DFT results

TASK run on near-interface oxygen vacancy in a-SiO2/a-InGaZnO4, structural model 2, within non-crystalline SiO2, 0.5 Å from interface no. 2 (remark: one site in one model; shallow levels aren't counted; includes a wider rearrangement of the stack) finished: stable charge state at the VBM of amorphous InGaZnO4 = 2 e, stable charge state at the CBM of amorphous InGaZnO4 = 0.00 e